First-principles data

Sr2HfRuO6 [I4/m] / optB88-vdW / density of states within about 0.4 eV of the Fermi energy 0.309 states/eV per atom / spin polarization near E_F -66.82 % / highest spin moment of any atom 1.398 μ_B
MoTiS3Se [P3m1], point defect Sb_S (site 3 of 3), sublattice concentration 1/12 / LDA / density of states within about 0.4 eV of the Fermi energy 0.341 states/eV per atom
In [I4/mmm] / LDA / density of states within about 0.4 eV of the Fermi energy 0.442 states/eV per atom
Al4Ni2CoPt [P4mm] / PBE / density of states within about 0.4 eV of the Fermi energy 0.443 states/eV per atom / spin polarization near E_F 4.99 % / highest spin moment of any atom 0.509 μ_B / alloy formation enthalpy from the P4/mmm parent compounds PtNi3Al4 and PtCo3Al4 -0.244 meV/atom
W2HfGeO8 [Immm] / PBE / density of states within about 0.4 eV of the Fermi energy 0.300 states/eV per atom
NiPtFeMn [P4mm], point defect V_Mn[0], 32-atom host supercell / PBEsol / density of states within about 0.4 eV of the Fermi energy 0.896 states/eV per atom / spin polarization near E_F -27.89 % / total magnetization of the cell 55.4 μ_B / highest spin moment of any atom 3.414 μ_B
Ga2AsBi [R3m], point defect Sb_As, sublattice concentration 1/13 / PBE+D3(BJ) / density of states within about 0.4 eV of the Fermi energy 0.110 states/eV per atom
Al2GaScAs4 [I4/mmm], point defect C_As (next to 2 Al, 2 Ga and 2 Sc), sublattice concentration 1/16 / LDA / density of states within about 0.4 eV of the Fermi energy 0.360 states/eV per atom
PdPtSi2 [Pmc21], point defect Sn_Si (next to 2 Pd, 4 Pt and 2 Si), 12.5% Sn-doped, at a (010) biaxial strain of +2.4% (ordered structure's axes) / PBE / density of states within about 0.4 eV of the Fermi energy 0.273 states/eV per atom
CdCu2Zr [Fm-3m], point defect Zn_Cu, sublattice concentration 1/16 / PBEsol / density of states within about 0.4 eV of the Fermi energy 0.368 states/eV per atom
Ge3Si2C [P3m1], point defect V_C[0], 24-atom host supercell / GFN1-xTB (tight binding) / density of states within about 0.4 eV of the Fermi energy 0.265 states/eV per atom
C49 TiSi2 [Cmcm], Ta substituting for Ti, 1 in 10 / PBE / density of states within about 0.4 eV of the Fermi energy 0.301 states/eV per atom